Computed values

* the gas-phase dissociation PH2(OH)⁺ → PH(OH)⁺ + H: ωB97M-V//ωB97X-D3(BJ) (remark: not checked against measurements) reaction energy for dissociation at 0 K 2.27 eV